Compound  Symmetry  System  Functional  Remark  Result  expt.
Mg2V2O7  C2/c  neutral O vacancy (site 1 of 4), 44-atom cell  PBEsol+DMFT  -  largest screened d-shell local moment in the paramagnetic phase 0.000 μ_B; max. instantaneous d moment 1.496 μ_B  -
UO3  P212121  (100) surface, 7.8 Å film  r²SCAN  -  ionization energy 7.62 eV  -
Co$_{2}$Pd$_{6}$Ni (100) surface  Fmmm  5.7 Å film  HSE  doubtful: the cells may be in different spin or electronic states, so their differences needn't come from the stated change  DOS near E$_{F}$ (about ±0.2 eV) 0.271 states/eV per atom; spin polarisation of the electronic states near the Fermi level -0.05 %; largest single-site spin moment (m$_{max}$) 2.508 μ_B  -
ordered Ga$_{0.75}$Al$_{0.25}$Sb  C222$_{1}$  V$_{\mathrm{Ga}}^{0}$ defect (site 2 of 2), 32-atom cell, from the pure elements  SevenNet-0 (machine-learned potential)  -  energy of formation 1.14 eV  -
ScGeO  P4/nmm  Cl substituting for O, 1 in 8  r²SCAN  -  unit cell dimension a 3.780 angstrom; cell parameter along the c axis 6.836 angstrom; average distance from the dopant site to its 4 nearest neighbors 2.400 angstrom; relative variation of the volume per atom 4.126 %  -
Ta$_{7}$VC$_{8}$  P$\bar{1}$  B$_{\mathrm{C}}$ defect (site 4 of 4), 1 in 16  PET-MAD-S 1.6 (machine-learned potential)  -  substitution energy -0.12 eV  -
LaAu$_{6}$  C2/c  -  HSE  doubtful: it includes the strain energy of another functional's geometry  heat of formation -0.46 eV per atom  -
In$_{2}$Al$_{4}$P$_{3}$Sb$_{3}$  P3m1  Si$_{\mathrm{In}}$ defect (next to 3 P and 1 Sb), 1 in 8  GGA-PBEsol  -  unit cell dimension a 4.186 angstrom; cell parameter along the c axis 20.49 angstrom; average distance from the dopant site to its 4 nearest neighbors 2.396 angstrom; relative variation of the volume per atom -1.228 %  -
Ti$_{2}$Al (10$\bar{1}$0) surface  P6$_{3}$/mmc  15.6 Å film  r²SCAN  -  average nearest-neighbor distance 2.635 angstrom; slab thickness between the outermost nuclei 14.51 angstrom; smallest interatomic separation 2.599 angstrom  -
RbAlS$_{2}$  Ama2  Te$_{\mathrm{S}}$ defect (5-fold site), 1 in 16  OFR2  -  theoretical largest energy gap near the Fermi level 2.951 eV; theoretical energy gap between occupied and unoccupied states 2.951 eV  -
ordered Hf$_{0.5}$Ti$_{0.5}$C  R3m  -  MACE-MPA-0 (machine-learned potential)  -  heat of formation -0.91 eV per atom  -
lisiguangite (CuPtBiS$_{3}$)  -  (001) facet, 12.5 Å film  r²SCAN  -  E$_{surf}$ 0.35 J/m^2  -
Ba$_{2}$CuGa$_{7}$  C222  Sn$_{\mathrm{Ga}}$ defect (site 1 of 5), 1 in 21  OFR2  doubtful: it includes the strain energy of another functional's geometry  substitution energy 0.15 eV  -
Cd$_{2}$ZnS$_{3}$ (10$\bar{1}$0) surface  P6$_{3}$mc  3.5 Å film  GGA-PBEsol  -  theoretical band-gap energy 2.05 eV  -
Cd$_{2}$HgSSe$_{2}$  I$\bar{4}$m2  -  HSE  -  unit cell dimension a 4.298 angstrom; cell parameter along the c axis 18.20 angstrom; calculated density 6.079 g/cm3; average nearest-neighbor distance 2.615 angstrom; smallest interatomic separation 2.573 angstrom  -
SrMg$_{2}$F$_{6}$  P$\bar{3}$1m  -  HSEsol  -  theoretical smallest direct gap 9.296 eV  -
ordered TaSe$_{0.75}$S$_{1.25}$  Cm  -  rVV10  -  heat of formation -0.98 eV per atom  -
δ′-NbN  P63/mmc  Sb substituting for Nb, 1 in 18  HSE  -  DOS near E$_{F}$ (about ±0.4 eV) 0.150 states/eV per atom  -
LuPdAl  P31m  Au substituting for Pd (6-fold site), 1 in 9  GGA-PBEsol  -  DOS near E$_{F}$ (about ±0.4 eV) 0.603 states/eV per atom  -
ZnGa$_{4}$As$_{4}$S  R3m  -  MACE-MPA-0 (machine-learned potential)  -  atomic volume 23.1 Å³/atom  -
GaAl$_{2}$As$_{3}$ (010) surface  Cmc2$_{1}$  10.4 Å film  HSEsol  doubtful: it includes the strain energy of another functional's geometry  E$_{surf}$ 0.74 J/m^2  -
SrLaAuSTe$_{2}$  Cmcm  K$_{\mathrm{Sr}}$ defect, 1 in 6  mBEEF  doubtful: it includes the strain energy of another functional's geometry  substitution energy 1.62 eV  -
TaMo$_{3}$S$_{4}$Te$_{4}$  Pm  Mo$_{\mathrm{Te}}^{0}$ defect (site 2 of 4), 24-atom cell  OFR2  -  DOS near E$_{F}$ (about ±0.4 eV) 0.182 states/eV per atom  -
Zr$_{2}$Sn  P6$_{3}$/mmc  -  GGA-PBEsol  -  VRH shear modulus G 58.47 GPa; Young's modulus (Voigt–Reuss–Hill average) 150.3 GPa; elastic stiffness coefficient c$_{11}$ 206.5 GPa; elastic stiffness coefficient c$_{12}$ 96.69 GPa; elastic stiffness coefficient c$_{13}$ 51.41 GPa; elastic stiffness coefficient c$_{33}$ 239.1 GPa  -
M'-YTaO4  P2/c  Sr substituting for Y, 1 in 4  r2SCAN+D3(BJ)-ATM  -  net μ$_{spin}$ per cell 0.951 μ_B; largest single-site spin moment (m$_{max}$) 0.089 μ_B  -
half-Heusler ZrPdGe  -  -  mTASK  -  electron effective mass m* 0.70 m_0  -
Co$_{2}$WSi$_{3}$  P$\bar{4}$m2  V$_{\mathrm{W}}^{0}$ defect, 24-atom cell, from the pure elements  GGA-PBEsol  -  energy of formation 2.26 eV  -
ZrAu$_{2}$Al  Fm$\bar{3}$m  -  GGA-PBEsol  -  ⟨v$_{F}$⟩ 6.964 10⁵ m/s  -
Sc$_{5}$AlN$_{6}$  P$\bar{3}$m1  Cd$_{\mathrm{Sc}}$ defect (site 3 of 3), 1 in 20  HSE  doubtful: it includes the strain energy of another functional's geometry  substitution energy 7.42 eV  -
MgGa5  C2/m  neutral Mg-on-Ga antisite (site 1 of 3), 36-atom cell, Mg-rich  HSE  doubtful: it includes the strain energy of another functional's geometry  energy of formation -0.22 eV  -
cinnabar-type mercury telluride  -  Zr$_{\mathrm{Hg}}$ defect, 1 in 12  HSE  doubtful: it includes the strain energy of another functional's geometry  substitution energy -0.04 eV  -
B19 MoRh  Pmma  (100) surface, 6.6 Å film  HSE  -  theoretical band-gap energy 0.00 eV  bulk MoRh (phase not stated): band gap = 0 eV (a metal, no gap)